First-principles data

crystal & symmetry & case & functional & remark & bulk resistivity at room temperature [μΩ-cm] \\
\hline
tetragonal calcium copper nickel phosphide (CaCuNiP$_{2}$) & I$\bar{4}$m2 & - & r²SCAN & - & 14 \\
orthorhombic intermetallic IrAgCu$_{2}$ & Pmm2 & - & PBEsol & - & 19 \\
orthorhombic intermetallic ScAuCu & Cmcm & - & PBEsol & - & 15 \\
trigonal Ta$_{3}$V$_{3}$CN$_{2}$ & P3m1 & - & PBEsol & - & 23 \\
tetragonal intermetallic YAg$_{2}$In$_{4}$ & P4/mmm & - & r²SCAN & - & 23 \\
trigonal NbV$_{3}$CN$_{3}$ & P3m1 & - & r²SCAN & - & 30 \\
MoGeSi & P4/mmm & - & PBEsol & - & 25 \\
hexagonal intermetallic Ti$_{2}$Pd$_{2}$InGa & P$\bar{6}$m2 & - & r²SCAN & - & 45 \\
rhombohedral intermetallic Ba$_{2}$Ag & R$\bar{3}$m & - & PBEsol & - & 62 \\
tetragonal intermetallic Ti$_{3}$CuAl$_{2}$ & P4/mmm & - & PBEsol & - & 27 \\
MAX-phase V$_{2}$CGa & - & - & PBEsol & - & 18 \\
rhombohedral intermetallic CaZn$_{2}$Al & R$\bar{3}$m & - & PBEsol & - & 20 \\
Ti4GeSi & I422 & - & PBEsol & - & 28 \\
TiZr2Pt & Ama2 & - & r²SCAN & - & 104 \\
Ca2CuGa & Fm-3m & - & r²SCAN & - & 25 \\
TaTi2AlB8 & P6/mmm & - & r²SCAN & - & 16 \\
TiNb2B4 & Immm & - & r²SCAN & - & 10 \\
hexagonal intermetallic CaCuAl & P$\bar{6}$2m & - & PBEsol & - & 15 \\
tetragonal Hf$_{2}$GeSb$_{3}$ & P$\bar{4}$m2 & - & r²SCAN & - & 41 \\
cubic hafnium zirconium oxide (Hf$_{3}$ZrO) & Pm$\bar{3}$m & - & r²SCAN & doubtful: two programs disagree under PBEsol & 20 \\
rhombohedral intermetallic Ca$_{2}$Cu$_{3}$Sn & R$\bar{3}$m & lattice fixed to that of Ca$_{2}$Pt$_{3}$Sn & r²SCAN & doubtful & 27 \\
orthorhombic intermetallic MoCuAl & Imma & - & r²SCAN & - & 37 \\
Cu3Ge & Pm-3m & - & r²SCAN & - & 6 \\
orthorhombic strontium aluminum silicide (SrAlSi) & Cmcm & lattice fixed to that of CaAlSi & PBEsol & - & 29 \\